Formula & Space group & Case & Method & net spin moment [μB per atom] \\
\hline
GdI$_{3}$O$_{9}$ & P2$_{1}$/c, #14 & - & DFT-r2SCAN & 0.5 \\
Co$_{4}$Cu$_{3}$ & I4/mmm, #139 & at the lattice parameters of Co$_{4}$Pd$_{3}$ & DFT-r2SCAN & 1.0 \\
NpSn$_{3}$ & Pm$\bar{3}$m, #221 & biaxially strained by +3% in the (001) plane & DFT-PBEsol & 0.0 \\
Co3Ge & P63/mmc & - & DFT-HSE06 & 1.4 \\